SrZrO3 (perovskite, 8 f.u.) with Mg-for-Zr substitution (×1) and O vacancy (×1), lowest arrangement found, stress-free, space group P1
functional: HSE06 on r2SCAN+rVV10 geometries
remark: not checked against measurements
calculated band gap: 4.5 eV

wurtzite AlN co-doped with Li (8.33% of cation sites) and Hf (16.7% of cation sites), stress-free, one quasi-random Al36Hf8Li4N48 cell, uniform polarization reversal through the layered hexagonal structure
functional: HSE06 on r2SCAN+rVV10 geometries
calculated band gap (at the transition state): 2.7 eV

wurtzite Al0.75Sc0.25N with P on 4.17% of the anion sites, stress-free, one quasi-random Al36Sc12P2N46 cell
functional: HSE06 on r2SCAN+rVV10 geometries
remark: this method missed its lab check
calculated band gap (counting any defect levels): 3.9 eV

a bilayer of H-WSeTe (Se-W-Te from the bottom) in AbA BcB stacking, sites lettered from the bottom, anions in capitals
functional: HSE06 on r2SCAN+rVV10 geometries
remark: not checked against measurements
calculated band gap: 1.2 eV

bilayer of GaSe-type Ga2SeTe (Te-Ga-Ga-Se from the bottom) on SnSe2 in AbC AbbA stacking, sites lettered from the bottom, anions in capitals, strained to a common lattice
functional: DFT-LDA
remark: not checked against measurements; rough, as the gap is nearly or fully closed; a negative gap means that bands overlap
calculated band gap: 0.0 eV

perovskite BaTiO3/BaZrO3 (110) superlattice, 3 and 1 cation planes in turn, stress-free, space group Pmm2
functional: HSE06 on r2SCAN+rVV10 geometries
remark: not checked against measurements
calculated band gap: 3.6 eV

polar orthorhombic (Pca21) HfO2 with Gd on 6.25% of the cation sites and compensating vacancies on 1.56% of the O sites, (111) film at -1% biaxial strain, one quasi-random Hf30Gd2O63 cell, uniform polarization reversal with the polar and spacer layers swapping roles
functional: HSE06 on r2SCAN+rVV10 geometries
remark: 4f levels left out
calculated band gap (at the transition state): 5.3 eV

vertically stacked bilayer of HfSSe over SnS2 (HfSSe ordered Se-Hf-S from below) in AbC AbC stacking, sites lettered from the bottom, anions in capitals, strained to a common lattice
functional: HSE06 on r2SCAN+rVV10 geometries
remark: not checked against measurements
calculated band gap: 1.3 eV

antipolar Pbca-HfO2 with 6.25% of the host cations replaced by scandium and 6.25% by vanadium, stress-free, one quasi-random Hf28Sc2V2O64 cell
functional: r2SCAN+rVV10
remark: not checked against measurements
calculated band gap (counting any defect levels): 2.0 eV

non-polar orthorhombic (Pbcn) HfO2 with Ti on 6.25% of the cation sites, clamped to the polar phase's (001) plane at 0% biaxial strain, in its own lowest orientation, one quasi-random Hf30Ti2O64 cell
functional: DFT (r2SCAN)
remark: not checked against measurements
calculated band gap (counting any defect levels): 3.7 eV

Zn-doped CaTiO3 perovskite (1 Zn replacing Ca per 8 f.u.), stress-free, space group Pm
functional: HSE06 on r2SCAN+rVV10 geometries
remark: not checked against measurements
calculated band gap: 4.0 eV

zinc blende Al0.67Sc0.33N with Ca on 4.17% of the cation sites and Ti on 4.17% of the cation sites, stress-free, one quasi-random Al28Sc16Ti2Ca2N48 cell
functional: HSE06 on r2SCAN+rVV10 geometries
remark: this method missed its lab check
calculated band gap (counting any defect levels): 3.5 eV

rock-salt MgO with 1 Zr in place of Mg and 2 Li in place of Mg in a 16 f.u. cell, lowest arrangement found, stress-free, space group Cm
functional: HSE06 on r2SCAN+rVV10 geometries
remark: not checked against measurements
calculated band gap: 6.4 eV

HfO2 in the orthorhombic Pbcn structure with 6.25% Y and 6.25% Nb substitution on the cation sublattice, clamped to the polar phase's (001) plane at 0% biaxial strain, in its own lowest orientation, one quasi-random Hf28Y2Nb2O64 cell
functional: DFT (PBEsol)
remark: not checked against measurements
calculated band gap (counting any defect levels): 3.5 eV

rock salt Al0.75Sc0.25N with C on 2.08% of the anion sites and O on 2.08% of the anion sites, stress-free, one quasi-random Al36Sc12CN46O cell
functional: DFT (r2SCAN)
remark: the same calculation in HSE06 missed its lab check
calculated band gap (counting any defect levels): 2.1 eV

vacancy-compensated Al-doped Hf0.25Zr0.75O2 (monoclinic, P21/c) with 6.25% Al on cation sites and 1.56% vacancies on O sites, stress-free, one quasi-random Zr23Hf7Al2O63 cell
functional: DFT (r2SCAN)
remark: not checked against measurements
calculated band gap (counting any defect levels): 4.2 eV